{"compound": "orthorhombic FeIr5", "space_group": "Cmmm", "method": "DFT (PBEsol)", "phonon-limited current spin polarization P, maximized over direction [%]": 0.00, "absolute value of the average spin polarisation of the phonon-limited current [%]": 0.00, "lowest principal resistivity ρ_min at 300 K (phonon scattering only) [μΩ·cm]": 17.19}
{"compound": "YMn2Si2", "space_group": "I4/mmm", "method": "DFT (PBEsol)", "phonon-limited current spin polarization P, maximized over direction [%]": 0.00, "absolute value of the average spin polarisation of the phonon-limited current [%]": 0.00, "lowest principal resistivity ρ_min at 300 K (phonon scattering only) [μΩ·cm]": 25.82}
{"compound": "orthorhombic Fe4GaAl3", "space_group": "Pmmm", "method": "DFT (PBEsol)", "phonon-limited current spin polarization P, maximized over direction [%]": 0.00, "absolute value of the average spin polarisation of the phonon-limited current [%]": 0.00, "lowest principal resistivity ρ_min at 300 K (phonon scattering only) [μΩ·cm]": 33.08}
{"compound": "rhombohedral MnCo2Al4", "space_group": "R-3m", "method": "DFT (PBEsol)", "phonon-limited current spin polarization P, maximized over direction [%]": 0.00, "absolute value of the average spin polarisation of the phonon-limited current [%]": 0.00, "lowest principal resistivity ρ_min at 300 K (phonon scattering only) [μΩ·cm]": 10.93}